Calculated properties

| crystal | space group | functional | mixing energy relative to GaSb and AlSb in the F-43m structure [meV/atom] |
|---|---|---|---|
| tetragonal ordered Al0.5Ga0.5Sb | #115 | LAK | 2.484 |